* tetragonal Cu2HfO3 in P4/nmm: DFT-r2SCAN net magnetic moment 0.00 μB/atom
* orthorhombic CuFeVO5 in Pnma: DFT-r2SCAN net magnetic moment 0.00 μB/atom
* tetragonal SrAg2O2 in I41/amd: r2SCANh net magnetic moment 0.00 μB/atom
* monoclinic Si3S4 in C2: r2SCAN+rVV10 net magnetic moment 0.00 μB/atom
* tetragonal SrBeI4 in I41/a: DFT-r2SCAN net magnetic moment 0.00 μB/atom
* tetragonal Na2MgMn2P2F2 in I4/mmm: DFT-r2SCAN net magnetic moment 0.00 μB/atom
* Y2RuO5 in C2/m: r2SCAN+rVV10 (remark: the magnetic order is undecided) net magnetic moment 0.00 μB/atom
* triclinic IrO(AsO4) in P1: r2SCAN+rVV10 net magnetic moment 0.00 μB/atom